Computed values

r2SCAN+DMFT on the frontier bands at 600 K gives O4VZr (P2/c) (bands: r2scan, kelvin: 600) an instantaneous local moment √⟨m_z²⟩ from DMFT for the frontier bands of 1 μB.